DFT results

DFT (PBEsol) run on AlBi₂O₆Sc [R3] finished: mh* (harmonic average over directions) = 1.010 m₀
Stillinger-Weber (force field) run on wurtzite GaN, -1% biaxial strain in the (0001) plane finished: strain-induced change in total energy = 2.955 meV atom⁻¹, average in-plane stress (tensile positive) = -4.163 GPa
RPBE run on thenardite (Na₂O₄S) [Fddd], +1.5% biaxial strain in the (001) plane finished: electron effective mass m* = 0.54 m₀
PET-OMat-S+D3(BJ) (machine-learned potential) run on Hf3ZrS7Se [Cm], -1.2% uniaxial strain along [010] finished: strain-induced change in total energy = 1.215 meV atom⁻¹, uniaxial stress σ (positive in tension) = -1.506 GPa
DFT (PBE) run on C₅Si₃, freestanding sheet, -0.8% biaxial strain in its plane (remark: doubtful) finished: ionisation energy = 4.78 eV
DFT (PBEsol) run on HfKLaO₆Ti [F-43m], at 12 GPa finished: electron effective mass m* = 0.56 m₀
DFT (PBEsol) run on Ti2PdCoSi4 [Pm], at 3 GPa finished: DOS near EF (about ±0.2 eV) = 0.507 states/eV per atom
AM05 run on Heusler Au₂InY (remark: without LO-TO splitting) finished: highest phonon wavenumber at q = 0 (without LO–TO splitting) = 152 cm-1